First-principles data

Compound; Symmetry; Case; Method; Mean outward relaxation of the nearest neighbours around the defect [Å]; Largest atomic shift in the host crystal [Å]
MnPtSb; F-43m; neutral Pt-on-Sb antisite, 24-atom cell; r²SCAN; 0.047; 0.090
ScCu2InO4; P-3m1; neutral Sc-on-In antisite, under -1% of biaxial strain in the (0001) plane, 32-atom cell; PBE; -0.051; 0.052
hexagonal WMoO2S2; P-6m2; neutral W vacancy (V_W), simulation box of 24 atoms; PBE+D3(BJ); -0.081; 0.087
C1b AuMnSn; -; neutral Sn vacancy (V_Sn), simulation box of 24 atoms; r²SCAN; 0.022; 0.036
orthorhombic ordered Hf0.75Zr0.25O2; Pmm2; neutral Hf vacancy (V_Hf) (site 1 of 2), simulation box of 24 atoms; PBEsol; 0.133; 0.177
cubic perovskite BaZrO3; -; neutral Ba vacancy (V_Ba), simulation box of 40 atoms; PBEsol; 0.126; 0.126
InGaPAs; R3m; neutral P-on-Ga antisite, 28-atom cell; PBE; 0.028; 0.131
tetragonal LiMnAs; P4/nmm; neutral Mn on the As site (Mn_As), simulation box of 24 atoms; PBEsol; -0.066; 0.085
monoclinic ordered CdSe0.2Te0.8; Cm; neutral Cd vacancy (V_Cd) (site 3 of 5), simulation box of 30 atoms; r²SCAN; -0.045; 0.297
rhombohedral CoNi; R-3m; neutral Co vacancy (V_Co), simulation box of 32 atoms; r²SCAN; -0.031; 0.036
tetragonal ordered Sc0.5In0.5N; P4/nmm; neutral N vacancy (V_N) (next to 1 In and 5 Sc), simulation box of 32 atoms; PBEsol; 0.043; 0.282
triclinic Ga2Al5As7; P1; neutral As vacancy (V_As) (site 2 of 4), simulation box of 28 atoms; PBEsol; -0.268; 0.692